DFT results

* monoclinic Cu₂Se₃Si (Cc, monoclinic): PET-OMat-S+D3(BJ) (machine-learned potential) bulk modulus 72 GPa
* orthorhombic CoRuSi₃W (Pmm2, orthorhombic): DFT (PBEsol) density of states within about 0.2 eV of the Fermi level 0.429 states/eV per atom
* tetragonal HfMgRh₄Zn₂ (P4/mmm, tetragonal): r2SCAN meta-GGA volume 15 Å³/atom
* orthorhombic AgAs₂CuGa₄Te₄ (C222, orthorhombic), under an applied pressure of 8 GPa: DFT-LDA calculated smallest direct gap 0.213 eV